Simulation summary

| Compound | Space group | Theory | Result |
|---|---|---|---|
| Rb4La3PuO8 | #166 | DFT (r2SCAN) | closest Pu–O contact distance 2.41 Å; closest La–O contact distance 2.45 Å; closest Rb–O contact distance 2.97 Å |
| La3RuGe | #6 | DFT (r2SCAN) | closest La–Ru contact distance 2.35 Å; closest La–Ge contact distance 3.03 Å |
| YPt4Zn | #216 | DFT (r2SCAN) | NN Pt–Pt separation 2.64 Å; closest Pt–Zn contact distance 3.11 Å; closest Y–Pt contact distance 3.11 Å |
| zinc fluoroberyllate | #82 | DFT (r2SCAN) | closest Be–F contact distance 1.55 Å; closest Zn–F contact distance 1.90 Å |
| Sc3Fe2Ge3 | #63 | DFT (r2SCAN) | closest Fe–Ge contact distance 2.36 Å; closest Sc–Ge contact distance 2.77 Å |
| CuPdTe4 | P2/m | r2SCAN+rVV10 | closest Cu–Te contact distance 2.61 Å; closest Pd–Te contact distance 2.68 Å |
| La3Ni3Ge | #12 | DFT (r2SCAN) | closest Ni–Ge contact distance 2.39 Å; NN Ni–Ni separation 2.52 Å; closest La–Ni contact distance 2.90 Å |
| Sr2Pd4Sn3 | #64 | DFT (r2SCAN) | closest Pd–Sn contact distance 2.74 Å; closest Sr–Pd contact distance 3.02 Å |
| YRh2Ir | #166 | DFT (r2SCAN) | NN Rh–Rh separation 2.60 Å; closest Rh–Ir contact distance 2.61 Å; closest Y–Rh contact distance 3.01 Å; closest Y–Ir contact distance 3.02 Å |
| ZrCo4As2 | #136 | DFT (r2SCAN) | closest Co–As contact distance 2.34 Å; closest Zr–As contact distance 2.84 Å |
| YAu2Zn | #62 | DFT (r2SCAN) | closest Au–Zn contact distance 2.59 Å; closest Y–Au contact distance 2.97 Å |
| WRh2Pt | Ama2 | DFT (r2SCAN) | closest Rh–Pt contact distance 2.70 Å; NN Rh–Rh separation 2.70 Å; closest W–Rh contact distance 2.70 Å |
| Y3Ru2 | #176 | DFT (r2SCAN) | NN Ru–Ru separation 2.31 Å; closest Y–Ru contact distance 2.93 Å |
| Cs2CdU3S8 | R3m | r2SCAN+rVV10 | closest Cd–S contact distance 2.70 Å; closest U–S contact distance 2.70 Å; closest Cs–S contact distance 3.28 Å |
| SrYScTe4 | #10 | r2SCAN+rVV10 | closest Sc–Te contact distance 2.90 Å; closest Y–Te contact distance 3.08 Å; closest Sr–Te contact distance 3.26 Å |
| UHCl6 | P-1 | r2SCAN+rVV10 | closest H–Cl contact distance 1.56 Å; closest U–Cl contact distance 2.47 Å |
| Ca(BC4N4)2·3H2O | #2 | r2SCAN+rVV10 | closest O–H contact distance 0.96 Å; closest C–N contact distance 1.15 Å; closest B–C contact distance 1.58 Å; closest Ca–O contact distance 2.37 Å |
| Li2Ca2IrO6 | C2/m | DFT (r2SCAN) | closest Ir–O contact distance 1.94 Å; closest Li–O contact distance 1.99 Å; closest Ca–O contact distance 2.32 Å |
| C14H20CuN10O8 | #2 | r2SCAN+rVV10 | closest O–H contact distance 0.97 Å; closest C–H contact distance 1.07 Å; closest O–N contact distance 1.24 Å; closest C–N contact distance 1.33 Å; closest Cu–N contact distance 1.98 Å |
| ErTmO2(CN2) | #156 | DFT (r2SCAN) | closest C–N contact distance 1.23 Å; closest Tm–O contact distance 2.18 Å; closest Er–O contact distance 2.19 Å |
| Cu2MgAlTe4 | I-42m | r2SCAN+rVV10 | closest Cu–Te contact distance 2.57 Å; closest Al–Te contact distance 2.63 Å; closest Mg–Te contact distance 2.76 Å |
| C6H3ClN2O4 | #19 | r2SCAN+rVV10 | closest C–H contact distance 1.08 Å; closest O–N contact distance 1.22 Å; NN C–C separation 1.38 Å; closest C–Cl contact distance 1.72 Å |
| FeRu4Zn2Ge | #123 | DFT (r2SCAN) | closest Ru–Ge contact distance 2.57 Å; closest Ru–Zn contact distance 2.57 Å; closest Fe–Ru contact distance 2.58 Å |
| ZrCo3Al2 | P4/mmm | DFT (r2SCAN) | closest Co–Al contact distance 2.51 Å; closest Zr–Co contact distance 2.70 Å |